Calculated properties

Calculations on the N_C defect (site 5 of 5) in C5 Hf2 Si3 [P3m1] (1/15 substitution) with PBEsol yield a substitution energy of -1.00 eV.
Calculations on P substituting for Se (site 1 of 4) in W2MoReSe8 [Pmm2] (1 in 16) with vdW-DF (remark: doubtful: it includes the strain energy of another functional's geometry) yield a substitution energy of 0.64 eV.
With PBEsol, we obtain for Bi substituting for Ge (next to 4 Ge) in SnGe [P3m1] (1 in 12) (remark: doubtful: it includes the strain energy of another functional's geometry) a substitution energy of 0.36 eV.
With MACE-MPA-0 (machine-learned potential), we obtain for the B_Si defect (site 3 of 4) in ordered Sn0.1Si0.4Ge0.5 [Cm] (1/12 substitution) a substitution energy of 1.08 eV.
With TPSS, we obtain for vanadium on the Zr site in ordered Hf0.5Zr0.5N [P-6m2] (1/9 substitution) (remark: doubtful: it includes the strain energy of another functional's geometry) a substitution energy of 2.22 eV.
Calculations on the P_S defect (site 1 of 3) in ordered ZnS0.75Se0.25 [P3m1] (1/12 substitution) with PET-OMat-S (machine-learned potential) yield a substitution energy of 1.81 eV.
Calculations on the Sb_Te defect (site 2 of 3) in ordered WSe1.25Te0.75 [P3m1] (1/9 substitution) with LDA (remark: doubtful: it includes the strain energy of another functional's geometry) yield a substitution energy of 1.20 eV.
With PBE, we obtain for the Si_In defect (site 3 of 4) in Al1 As6 Ga1 In4 [P3m1] (1/12 substitution) (remark: doubtful: it includes the strain energy of another functional's geometry) a substitution energy of 0.67 eV.